Q: What does r2SCAN ΔSCF on r2SCAN+rVV10 geometries give for a surface W atom (bonded to 10 W, and to 2 C of the adsorbate; level with the adsorbate-free surface's top heavy atom; one of 2 alike) beside intact adsorbed 3-hexyne on pristine W(110) (coverage 0.88 per nm²) (remark: its lab check passed, but had no case like this)?
A: The core-level W 4f7/2 binding energy (from the Fermi level, calibrated to one measured line) is 31.37 eV, the core-level W 4f7/2 binding-energy shift (relative to the substrate's own line) is -0.03 eV, the initial-state part of the W 4f7/2 shift (relative to the substrate's own line) is 0.12 eV and the final-state (screening) part of the W 4f7/2 shift (relative to the substrate's own line) is -0.15 eV.